{"compound": "low-density amorphous structure of InGaZnO4 at 5.24 grams per cubic centimetre", "system": "O atom (bonded to 2 In and 1 Ga at 1.86 to 2.16 Å), quenched, defect-free, sample ID 7", "method": "r2SCAN", "remark": "such values missed their lab check; a learned potential made the glass", "electric quadrupole coupling constant C_Q of the O-17 nucleus [MHz]": 5.71, "EFG asymmetry parameter η": 0.22}